Simulation summary

- ZnInGaO4 (R3m), Ge on In's site: HSE06 nearest-neighbour Ge–O distance, charge state +1 1.95 angstrom, off-center distance of the Ge dopant, charge state +1 0.00 angstrom
- ZrO2 (P42/nmc), Ge on Zr's site: r2SCAN nearest-neighbour Ge–O distance, charge state 0 1.81 angstrom, off-center distance of the Ge dopant, charge state 0 0.00 angstrom
- ordered PbZr0.5Ti0.5O3 (R3m), Ge_Ti defect: r2SCAN nearest-neighbour Ge–O distance, charge state +1 1.90 angstrom, off-center distance of the Ge dopant, charge state +1 0.15 angstrom, nearest-neighbour Ge–O distance, charge state 0 1.89 angstrom, off-center distance of the Ge dopant, charge state 0 0.08 angstrom
- wurtzite BeO, Ge_Be defect: HSE06 nearest-neighbour Ge–O distance, charge state +2 1.74 angstrom, off-center distance of the Ge dopant, charge state +2 0.03 angstrom, nearest-neighbour Ge–O distance, charge state 0 1.98 angstrom, off-center distance of the Ge dopant, charge state 0 0.06 angstrom, nearest-neighbour Ge–O distance, charge state -1 2.01 angstrom, off-center distance of the Ge dopant, charge state -1 0.29 angstrom